DFT results

- monoclinic ordered Al1.5In0.5GaTe2S2 (space group No. 6): HSE06 calculated band gap 0.00 eV
- monoclinic MoSeTe (space group No. 8), atomically thin sheet, 2 layers: r2SCAN (remark: doubtful) ionization potential 5.00 eV